Simulation summary

Calculations on Li₂MgC₂O₆ (R-3) with PBE yield a m_h* (harmonic average over directions) of 4.697 mₑ, an elastic stiffness coefficient c11 of 168.4 GPa, an elastic stiffness coefficient c12 of 24.24 GPa, an elastic stiffness coefficient c13 of -11.71 GPa, an elastic stiffness coefficient c33 of 62.34 GPa and an elastic stiffness coefficient c44 of 0.78 GPa.